Simulation summary

Molybdenum on the niobium site (MoNb) in Nb3Te4 [P63/m] (1-in-12 replacement) was studied in BEEF-vdW (remark: doubtful: it includes the strain energy of another functional's geometry), where its ΔE_sub equals 0.7 eV.

Within TM, zirconium on the indium site (ZrIn) in monoclinic indium germanate (1-in-6 replacement) (remark: doubtful: it includes the strain energy of another functional's geometry) is found to have a ΔE_sub of -4.1 eV.

Within SCAN+rVV10, palladium on the silicon site (PdSi) in alpha-C2SiTi3 (1-in-8 replacement) (remark: doubtful: it includes the strain energy of another functional's geometry) is found to have a ΔE_sub of 0.7 eV.

Within MACE-MPA-0 (machine-learned potential), gallium on the silicon site (GaSi) in Ag2In2S6Si [Cc] (1-in-4 replacement) is found to have a ΔE_sub of 0.8 eV.

Within DFT-PBEsol, silicon on the phosphorus site (SiP) (site 1 of 3) in AsIn3P2 [P1] (1-in-12 replacement) (remark: doubtful) is found to have a ΔE_sub of 1.5 eV.

Within DFT-PBEsol, germanium on the silicon site (GeSi) (8-fold site) in Rh3ScSi7 [R-3c] (1-in-28 replacement) is found to have a ΔE_sub of 0.4 eV.

Within TM, ruthenium on the tantalum site (RuTa) (site 1 of 3) in 4H(a)-tantalum diselenide (1-in-16 replacement) (remark: doubtful: it includes the strain energy of another functional's geometry) is found to have a ΔE_sub of 0.8 eV.

Within DFT (r2SCAN), oxygen on the nitrogen site (ON) in BiN2Sc4Sn [P-6m2] (1-in-8 replacement) is found to have a ΔE_sub of -1.8 eV.

Te substituting for Sb in Sr2ZnSb2 [Ibam] (1 in 12) was studied in hybrid DFT (HSE06), where its ΔE_sub equals -0.5 eV.

Gold on the platinum site (AuPt) in PtRhSi [F-43m] (1-in-8 replacement) was studied in DFT (LDA), where its ΔE_sub equals 1.0 eV.

Antimony on the nitrogen site (SbN) (site 1 of 6) in AlInN6Sc4 [Pmm2] (1-in-24 replacement) was studied in r²SCAN+D3(BJ), where its ΔE_sub equals 7.9 eV.

Within DFT (r2SCAN), As substituting for Se in Sr2Mn2OSe2F2 [I4/mmm] (1 in 8) is found to have a ΔE_sub of 1.8 eV.

Within optB86b-vdW, barium on the potassium site (BaK) in ordered Rb0.5K0.5MgH3 [P4/mmm] (1-in-4 replacement) (remark: doubtful: it includes the strain energy of another functional's geometry) is found to have a ΔE_sub of -0.1 eV.

Within DFT (r2SCAN), mercury on the aluminum site (HgAl) in CsCl-type AlPd (1-in-16 replacement) (remark: doubtful) is found to have a ΔE_sub of 1.7 eV.

Cl substituting for F in Tl2GeF6 [Fm-3m] (1 in 24) was studied in SevenNet-0 (machine-learned potential), where its ΔE_sub equals 2.0 eV.

Within DFT (LDA), Ge substituting for Ga in ScIrGa [Pnma] (1 in 8) (remark: doubtful: it includes the strain energy of another functional's geometry) is found to have a ΔE_sub of -0.2 eV.